| crystal | symmetry | case | functional | remark | result |
|---|---|---|---|---|---|
| 2H-AlN | - | substitutional zirconium on the aluminum site paired with substitutional sulfur on the nitrogen site (Zr_Al–S_N), charge 0, spin 1, about C3v symmetry, nucleus: Zr with 4 N at 2.12 to 2.46 Å and 1 S at 2.43 Å, part of the defect and with the most spin | PBEsol on HSE06 geometries | hardly checked against measurements for such a metal; much of the isotropic part may be the PAW potential's error; the isotropic part is numerically unsure by about 3 MHz; the orbital term is left out, and may be large; the isotropic part lacks core polarization | isotropic ⁹¹Zr hyperfine coupling a 52.7 MHz |
| bare rutile SnO2(110) | - | ordered monolayer of the phosphonic acid C11H26NO3P (R-PO(OH)2 → RPO3H* + H*, R = 11-aminoundecyl, H* on a surface anion), packing density 3.11 molecules/nm², 2 per supercell | BEEF-vdW on rev-vdW-DF2 geometries | not checked against measurements; sensitive to the slab's thickness; a proton has passed between the heads, so the equation gives their average form | reaction energy per molecule (from the uncoated surface and the gas, negative if favourable) -3.46 eV |
| an O vacancy with added H near the interface of amorphous HfO2 on amorphous SiO2 | - | 0.8 Å into the amorphous SiO2 from interface 1 | HSE06 hybrid DFT | one site in one model | net spin moment (charge state -1) 0.00 μB; length of the H atom's shortest bond, to Si (charge state -1) 1.456 Å; intrinsic atomic orbital (IAO) charge of the H atom (charge state -1) -0.15 e |
| beta-Si3N4 | - | substitutional titanium on the silicon site paired with substitutional magnesium on the silicon site (Ti_Si–Mg_Si), charge -1, C1 symmetry, local vibrational mode: the highest of 4, mostly of atoms other than the defect's Mg | RPBE at r2SCAN's lattice | - | harmonic wavenumber 1189 cm-1 |
| diamond (C) | - | substitutional nitrogen paired with substitutional beryllium (N_C–Be_C), charge 0, spin 1/2, about Cs symmetry, nucleus: C with 4 C at 1.53 to 1.55 Å, 4.01 Å from the atom with the most spin, mean of 2 alike | HSE06 hybrid DFT | - | isotropic ¹³C hyperfine coupling a 7.32 MHz; axial ¹³C hyperfine coupling b (A∥ = a + 2b) 3.32 MHz; net spin on the atom (in its Voronoi cell) 0.022 electrons; net s spin on the atom (in its PAW sphere) 0.001 electrons; net p spin on the atom (in its PAW sphere) 0.015 electrons |
| polar orthorhombic (Pca21) Hf0.5Zr0.5O2 with Al on 6.25% of the cation sites and Cl on 3.12% of the anion sites | - | stress-free, one quasi-random Hf15Zr15Al2O62Cl2 cell, uniform polarization reversal with the polar and spacer layers swapping roles | r2SCAN meta-GGA | not checked against measurements | switching barrier 35.6 meV per formula unit; energy of the reversed state relative to the start, with the dopants left in place 27.2 meV per formula unit; spontaneous polarization (half the charge switched along c) 33.4 μC/cm² |
| Zn-site-doped InGaZnO4 (R3m, Ge/(Ge + Zn) = 4 at.%, N_Ge = 4.9×10²⁰ cm⁻³) | - | Ga and Zn ordered into separate layers, periodic impurities in the neutral charge state, lattice vectors from r2SCAN before doping, SOC off | r2SCAN meta-GGA | not checked against measurements | shift of the valence band edge on doping (aligned at the host's cores) -0.021 eV; spectral weight kept by the valence band edge 85 %; share of the valence band edge on Ge 0.0 %; shift of the conduction band edge on doping (aligned at the host's cores) -0.074 eV; spectral weight kept by the conduction band edge 98 %; share of the conduction band edge on Ge 0.8 % |
| gaseous Si(GeH3)(OMe)3 | - | name: (germyl)trimethoxysilane | binary-encounter-Bethe (BEB) theory on G0W0 levels//ωB97X-D3(BJ) | not checked against measurements | total electron-impact ionization cross section at 10 eV 0.00544 Å²; total electron-impact ionization cross section at 12 eV 0.429 Å²; total electron-impact ionization cross section at 15 eV 2.64 Å²; total electron-impact ionization cross section at 20 eV 7.29 Å²; total electron-impact ionization cross section at 30 eV 14.3 Å²; total electron-impact ionization cross section at 50 eV 20.2 Å² |
| scission of a ring bond in cyclo[C(CH3)(NCH3)N(CH3)Si]*, yielding SiC(CH3)(NCH3)2*, on Co(0001) | - | - | rev-vdW-DF2 | not checked against measurements | reaction energy (each species adsorbed separately) 0.44 eV |
| amorphous InGaZnO4 with 6.9 OH per nm² | - | band of the Ga-O stretch of OH bonded to Ga (the lower in wavenumber of 2 such; one mode per cell) at the reacting site before the step O-H* + TiCl4 → O-TiCl3* + HCl, 1.2 nm² cell | rev-vdW-DF2 | such values missed their lab check in r2SCAN+rVV10; one small patch, and a learned potential made the glass | harmonic wavenumber 585 cm-1 |
| N on O's site with added H near the interface of amorphous Al2O3 on ZnO(11-20) | - | 2.3 Å into the ZnO from interface 1 | r2SCAN meta-GGA | one site in one model; the passivant doesn't stay bonded at the defect; not checked against measurements | binding energy (positive if bound) relative to a free H atom (charge +3 before and after) 3.53 eV; binding energy (positive if bound) relative to a free H atom (charge +1 before and after) 4.29 eV; binding energy (positive if bound) relative to a free H atom (Fermi level at the VBM of ZnO) 3.67 eV |
| ferroelectric LiTaO3 | R3c | substitutional cobalt on the tantalum site (Co_Ta) | HSE06 hybrid DFT | this charge state isn't settled | distance from the Co atom to its nearest neighbour, O (charge +6) 1.63 Å; displacement of the Co atom from the lattice site (charge +6) 0.52 Å |